DFT results

| crystal | case | functional | remark | ⁶⁹Ga A-tensor eigenvalue of least magnitude [MHz] | intermediate-magnitude principal value of the ⁶⁹Ga hyperfine tensor [MHz] | ⁶⁹Ga A-tensor eigenvalue of largest magnitude [MHz] |
|---|---|---|---|---|---|---|
| GaN (gallium(III) nitride) | Pt_Ga, charge +1, spin 1, about Cs symmetry, nucleus: Ga with 4 N at 1.93 to 1.96 Å, 3.18 Å from the atom with the most spin, mean of 2 alike | hybrid DFT (HSE06) | the ground state is unsure; the isotropic part lacks core polarization | -2.76 | -4.81 | -6.99 |
| GaAs (gallium(III) arsenide) | (Sn_Ga–V_Ga) defect complex, charge -1, spin 1/2, about C1 symmetry, nucleus: Ga with 4 As at 2.45 to 2.48 Å, 2.45 Å from the atom with the most spin | hybrid DFT (HSE06) | probably depends on the cell's size; sensitive to the k-mesh; the isotropic part lacks core polarization | -36.9 | -45.3 | -48.6 |